ZnGa2Po3Te in Cm
functional: HSE06
remark: doubtful: it includes the strain energy of another functional's geometry
excess enthalpy over a mechanical mixture of Fmm2 ZnGa2Po4 and Fmm2 ZnGa2Te4: 0.827 meV/atom

Sc5Bi4Se, slab cut parallel to the (001) plane, around 15 Å in thickness, indices relative to the ordered structure's axes, outermost Bi exchanged for As
functional: r²SCAN
WF: 3.57 eV

Mg5In6Al in Immm, Al_Mg^{0} (site 3 of 3), 36 atoms/cell
functional: v2-sregTM
electronic DOS in a window of about ±0.4 eV centered on the Fermi energy: 0.410 states/eV per atom

CaMgNi3O8 in Cm
functional: PBEsol
V/N: 10.3 A^3/atom

Ta3W5(110) surface in P4/mmm, 11.3 Å slab
functional: r2SCAN+SOC
remark: doubtful: it includes the strain energy of another functional's geometry
surface energy σ: 3.25 J m⁻²

KGeTaS5 in P-1, Mo substituting for Ta, 1 in 6
functional: HSE06
remark: doubtful
calculated maximum gap around the Fermi energy: 1.113 eV

In4Ga3AlSe8 in P-42m, Hg substituting for In, 1 in 8
functional: HSE06
electronic DOS in a window of about ±0.4 eV centered on the Fermi energy: 0.160 states/eV per atom

KSnF3(10-11) surface in R-3, 21.4 Å slab
functional: HSE06
ionization potential: 5.72 eV

Ba2MgAu in R3m
functional: PET-OMat-S (machine-learned potential)
second-order elastic constant C44: 4.70 GPa
νH: 0.284
longitudinal sound velocity vl (polycrystalline): 2.031 km/s
speed of sound (shear waves, polycrystal): 1.116 km/s
ΘD (elastic): 104.4 K

Mg4ZnGa in P4/mmm
functional: r2SCAN+rVV10
E_form: -0.05 eV per atom

La2NiGaSi2 in Imm2
functional: vdW-DF3-opt1
electronic DOS in a window of about ±0.2 eV centered on the Fermi energy: 0.681 states/eV per atom

NiAu2Zn(110) surface in P4mm, 6.0 Å slab
functional: r²SCAN
mean distance to the closest neighbouring atom: 2.520 Å
extent of the slab's atomic coordinates along the surface normal: 4.266 Å
shortest nearest-neighbor distance: 2.346 Å

Cd2Zn2SeTe3 in Pm
functional: r2SCANh
calculated maximum gap around the Fermi energy: 1.780 eV
calculated occupied-unoccupied gap: 1.780 eV

PdNiSn2(10-10) surface in P-3m1, 10.4 Å slab
functional: r²SCAN
remark: doubtful
electronic DOS in a window of about ±0.2 eV centered on the Fermi energy: 0.473 states/eV per atom

BaO2 in Cmce, Va_Ba^{0} (site 1 of 2), 24 atoms/cell
functional: r²SCAN
total spin magnetic moment of the cell: 2 Bohr magnetons
highest spin moment of any atom: 0.287 Bohr magnetons

La2Au4InGa3 in P-4m2, Va_Au^{0} (site 3 of 3), 30 atoms/cell
functional: HSE06
electronic DOS in a window of about ±0.4 eV centered on the Fermi energy: 0.456 states/eV per atom

TaIr, slab cut parallel to the (101) plane, ~11 Å thick ({210} of the parent cubic lattice)
functional: LDA+SOC
WF: 5.08 eV

HfPdSn in P63mc, H_i^{0}, vs. pure elements, 36 atoms/cell
functional: PBEsol
formation energy E_f: 0.47 eV

Ga3Al3PAs5 in Pmm2, Hg_Ga (next to 3 As and 1 P), 1 of 6 replaced
functional: LDA
remark: doubtful
ΔE_sub: 1.48 eV

Sc5Al3N8 in P2/m
functional: r²SCAN
a-axis lattice constant: 6.127 Å
lattice constant b: 3.075 Å
lattice parameter c: 8.707 Å

Hf5C4N, slab cut parallel to the (100) plane, roughly 11 Å in thickness, a {310} face of the cubic parent, outermost carbon substituted with silicon
functional: r²SCAN
electronic DOS in a window of about ±0.2 eV centered on the Fermi energy: 0.173 states/eV per atom

InSb2Se3 in P-3m1
functional: B3LYP
calculated occupied-unoccupied gap: 0.023 eV

CsKO(001) surface in C2/m, 6.8 Å slab
functional: HISS+SOC
ionization potential: 2.87 eV

Y3NiAl3 in P-1, Cu_Ni, 1 of 4 replaced
functional: HSE06
electronic DOS in a window of about ±0.4 eV centered on the Fermi energy: 0.619 states/eV per atom

Sc2TiSnN in P4/mmm, vanadium dopant on a scandium site, 1 of 12 replaced
functional: r²SCAN
remark: doubtful
electronic DOS in a window of about ±0.4 eV centered on the Fermi energy: 0.585 states/eV per atom
total spin magnetic moment of the cell: 6.812 Bohr magnetons

Mg3BN3 in P63/mmc, Mn_Mg (3-fold site), 1 of 24 replaced
functional: PBEsol
remark: doubtful: the moment doesn't fit the electron count, so bands are partly filled on this k-mesh
total spin magnetic moment of the cell: 4.834 Bohr magnetons
highest spin moment of any atom: 3.713 Bohr magnetons

La3Al3Si in Imm2
functional: r2SCAN+SOC
electronic DOS in a window of about ±0.2 eV centered on the Fermi energy: 0.699 states/eV per atom

SrMgAl4(10-10) surface in P6/mmm, 8.0 Å slab
functional: r²SCAN
surface energy σ: 1.00 J m⁻²

B2 RhAl in Pm-3m, Ru_Al, dopant: Ru, 12.5%
functional: mBEEF
electronic DOS in a window of about ±0.4 eV centered on the Fermi energy: 0.575 states/eV per atom
spin polarisation near the Fermi level: -12.45 %
highest spin moment of any atom: 1.176 Bohr magnetons

Cu2Ti3CrS8 in R-3m, N_S (next to 1 Cu and 3 Ti), 1 of 16 replaced
functional: HSE06
remark: not the ground state
ΔE_sub: 0.75 eV

Ti2Ir(100) surface in I4/mmm, 4.6 Å slab
functional: r²SCAN
WF: 4.00 eV

Y2Sb in P4/nmm
functional: PBEsol
remark: without LO-TO splitting
highest-frequency Γ mode without LO–TO splitting: 184 1/cm